Computed values

Within HISS, the (100) surface of Rb2MnHgCl6 (Fm-3m) (7.2 Å film) (remark: not the ground state; doubtful: it includes the strain energy of another functional's geometry) is found to have a surface energy of 0.7 J/m².
The (100) surface of KCuFCl2 (I4/mcm) (3.5 Å film) was studied in GGA-PBEsol (remark: doubtful), where its density of states within about 0.2 eV of the Fermi energy equals 0.252 states/eV per atom.
Within mBEEF, HgMg3Te4 (P-43m, No. 215) is found to have a theoretical band gap of 1.6 eV.
Within GGA-PBEsol, a (110)-oriented surface of PtFeHf2Sb2 (I-42d, No. 122) (6.6 Å thin film) is found to have a surface energy of 1.8 J/m².
Pb5SSe4 (P-1) was studied in MS0, where its theoretical band gap equals 0.5 eV.
A (11-20)-oriented surface of Ga5N2P2Sb (R3m, No. 160) (7.3 Å thin film) was studied in BEEF-vdW, where its valence band maximum below the vacuum level equals 4.7 eV.
Within HSE, a (100)-oriented surface of CuTi5 (Cmmm, No. 65) (4.0 Å thin film) is found to have a theoretical band gap of 0.0 eV.
Within r²SCAN, a neutral Ca-on-Au antisite defect (Ca_{Au}) in Au3Mg2Ca3 (P-31m, No. 162) (48 atoms per supercell) is found to have an average outward breathing displacement of the defect's nearest neighbours of 0.153 Å and a maximum host-atom displacement of 0.470 Å.
A (100)-oriented surface of Pd2LaMg2 (I4/mmm, No. 139) (10.3 Å thin film) was studied in HSE, where its theoretical band gap equals 0.0 eV.
Within r2SCAN+rVV10, a neutral Al-on-Mn antisite in Mn2Cr3AlS8 (R-3m) (28-atom cell, from the pure elements) (remark: doubtful: it includes the strain energy of another functional's geometry) is found to have a formation energy of 0.3 eV.
Si on the N site (Si_{N}) in Zr2N2Se (P63/mmc, No. 194) (1 in every 16 substituted) was studied in GGA-PBEsol, where its energy of substitution equals 6.1 eV.
The neutral Ir vacancy (V_{Ir}) in Rh3IrMg4 (R-3m, No. 166) (32 atoms per supercell) was studied in HSE, where its density of states within about 0.4 eV of the Fermi energy equals 0.406 states/eV per atom.
Within r²SCAN, Hf on the Al site (Hf_{Al}) (site 1 of 2) in D022 niobium trialuminide (1 in every 27 substituted) is found to have a unit-cell parameter a of 3.869 Å, a c-axis length of 8.551 Å, an average distance from the dopant site to its 12 nearest neighbors of 2.875 Å and a relative change in volume per atom of 1.501 %.
Within r²SCAN, neutral H at an interstitial site (H_{i}) in NiPtCo2Fe4 (P4/mmm, No. 123) (32-atom supercell, elemental reference states) (remark: doubtful: it includes the strain energy of another functional's geometry) is found to have a formation energy of 0.4 eV.
A neutral Zn vacancy in LaAgCuZn3 (P-6m2) (36-atom cell, from the pure elements) was studied in MACE-MPA-0 (machine-learned potential), where its formation energy equals 1.2 eV.
Within HSE, a (100)-oriented surface of SnPb2SSe2 (Imm2, No. 44) (4.2 Å thin film) is found to have a valence band maximum below the vacuum level of 5.1 eV.